Calculated properties

formula, space group, system, method, remark, result
X1-Gd2SiO5, -, "(010) surface, top layer O, then GdO", r²SCAN, -, ESS − EV (filled surface states) 0.45 eV; unoccupied surface-state depth (Ec − Ess) 0.14 eV; direction-averaged surface stress (tensile positive) 0.8 N/m
TaRuSb, F-43m, Va_Sb, DD-RSH-CAM, -, transition level ε(+1/0) measured from the VBM 0.64 eV; transition level ε(+1/0) measured down from the CBM 0.46 eV; transition level ε(0/−1) measured from the VBM 0.77 eV; transition level ε(0/−1) measured down from the CBM 0.34 eV; transition level ε(−1/−2) measured from the VBM 0.89 eV; transition level ε(−1/−2) measured down from the CBM 0.22 eV
Ba2VO(PO4)2, C2/c, "(110) surface, ending in O over O and BaO", r²SCAN+U, -, magnetization integrated within the sphere around each topmost V atom 0.71 μB
CdInPSe, R3m, "Cd_In, under the most favorable growth conditions for the defect", r²SCAN+rVV10 with HSE06 band edges, -, formation energy (EF = Eg/2) 0.59 eV
titanite (CaTiSiO5), C2/c, "P_Si, under the most favorable growth conditions for the defect", r²SCAN with HSE06 band edges, further charges may be stable, defect formation energy at the valence band maximum (q = +1) -3.84 eV; defect formation energy at the valence band maximum (q = 0) 0.06 eV
Fe2MnGa, P4/mmm, "(111) surface, top layer Fe2MnGa, then Fe2MnGa", r²SCAN, -, magnetization integrated within the sphere around each topmost Mn atom 3.70 μB; magnetization integrated within the sphere around each topmost Fe atom 2.83 μB
β-Cu2P2O7, C2/m, "(001) surface, ending in half a plane of Cu over 2 O, from the bulk band edges", HSE, -, ionization potential 8.32 eV
Bi14Mo5O36, C2, "O_i, under the most favorable growth conditions for the defect", r²SCAN with HSE06 band edges, further charges may be stable, defect formation energy at the valence band maximum (q = 0) 2.03 eV; defect formation energy at the valence band maximum (q = -1) 3.42 eV; defect formation energy at the valence band maximum (q = -2) 4.63 eV
NaTmS2, R-3m, "(0001) surface, top layer half a layer of Na, then S, from the bulk band edges", HSE, 4f levels left out, ionization potential 3.63 eV
corundum Al2O3, -, "interstitial N diffusion, q=+3", r²SCAN, "r2SCAN's barrier changed by +0.36 eV from the smaller supercell to the larger, so it may not be converged in the cell's size; this method missed its lab check", activation energy for 3D migration 3.13 eV
NdCo2B2, I4/mmm, "(001) surface, top layer half a layer of Nd, then B", r²SCAN, -, Δz of surface Nd (positive away from the slab center) -0.32 Å
Rb2(OH)Br, P21/m, Va_Br, r²SCAN+rVV10 with HSE06 band edges, -, photoluminescence linewidth at 300 K for recombination of a valence-band hole with the defect in charge state 0 0.45 eV